{"formula": "SrCuBi", "sg": "P63/mmc", "case": "element: Cu", "xc": "r²SCAN", "average Cu 2p3/2 screening shift [eV]": 0.69}